DFT results

r²SCAN run on Mo1 N1 Ta1 (Cm, monoclinic), C_N center, substitution level 1/12 finished: near-Fermi-level density of states (DOS, window half-width ≈ 0.4 eV) = 0.551 states/eV per atom
GGA-PBEsol run on C2 Hf3 N3 Ti2 (R-3m, rhombohedral), v_N^{0} center (next to 6 Hf), simulation box of 40 atoms finished: near-Fermi-level density of states (DOS, window half-width ≈ 0.4 eV) = 0.299 states/eV per atom